HSE06 gives KAg₂LaCl₆ [R3, No. 146] a theoretical Eg^dir of 3.96 eV and a theoretical band gap with SOC of 3.91 eV.
r2SCAN gives AgZn7Al4 [P-3m1] an average Bader volume of Ag of 17.0 Å3, an average Bader volume of Zn of 16.0 Å3 and an average Bader volume of Al of 13.3 Å3.
r2SCAN predicts that EuFeOSe [P4/nmm, No. 129] has a spectral reflectance R(λ) at 450 nm of 15 %, a spectral reflectance R(λ) at 550 nm of 24 %, a spectral reflectance R(λ) at 633 nm of 32 % and a spectral reflectance R(λ) at 650 nm of 31 %.
r2SCAN predicts that SrIr₆SiSb₃ [P-6m2, No. 187] has an absorption cross section per unit volume of a small sphere in water from 400 to 700 nm of 10 μm²/μm³ and an absorption cross section per unit volume of a small sphere in water from 700 to 1350 nm of 5.1 μm²/μm³.
r2SCAN gives CaMg₂N₂ [P-3m1, No. 164] an absolute value of eQV_zz/h at the magnesium nucleus of 7.46 MHz, a highest-frequency Mg NQR line of 2.24 MHz, a N-site Vzz of 0.74 ×10²¹ V/m², an electric field gradient asymmetry η at the nitrogen nucleus of 0.00, an absolute value of eQV_zz/h at the nitrogen nucleus of 0.365 MHz and a highest-frequency N NQR line of 0.273 MHz.
r2SCAN gives SrY(BO3)2 [R-3] a volume dependence of the magnetic moment, ∂ln m/∂ln V of 0.11 and a K of 86.2 GPa.
r2SCAN predicts that Gd₅Si₄ [Pnma, No. 62] has a 5d orbital population per Gd atom (occupied states) of 2.2, a normalized first moment of the occupied Gd 5d projected density of states about EF of -1.99 eV, a 4f orbital population per Gd atom (occupied states) of 7.0, a normalized first moment of the occupied Gd 4f projected density of states about EF of -5.19 eV, a 3p orbital population per Si atom (occupied states) of 3.0 and a normalized first moment of the occupied Si 3p projected density of states about EF of -2.23 eV.
r²SCAN+rVV10 gives NbPdSe5 [Cmcm] a ρλ along the worst axis of 612 ×10⁻¹⁶ Ω m².
r2SCAN gives CaLa₃Y₃ [P-1, No. 2] a NN La–Y separation of 3.58 angstrom, a smallest yttrium–yttrium separation d_min of 3.63 angstrom and a NN Ca–Y separation of 3.66 angstrom.
r²SCAN+rVV10 predicts that FeNb₂VSe₁₀ [Pm, No. 6] has a maximum local spin magnetic moment μ_spin within a sphere of 3.20 μ_B.
r2SCAN predicts that RbCoH₄ [C2/m, No. 12] has an electron DOS effective mass of 2.3 mₑ, an effective density of states in the conduction band at 300 K of 9e+19 cm^-3, an energy separation to the next conduction band of 0.25 eV, a valence-band hole effective mass of 1.7 mₑ, a hole density-of-states effective mass of 4.0 mₑ and a VB effective density of states at 300 K of 2e+20 cm^-3.
r2SCAN gives CuMgO2 [P21/m] a ratio of bulk to shear moduli (K/G) of 1.58, a speed of longitudinal sound waves of 6.67 km/s, a shear-wave speed cs of 3.91 km/s, a Debye velocity of 4.33 km/s, a θD of 601 K and a κL,min of 1.7 W m⁻¹ K⁻¹.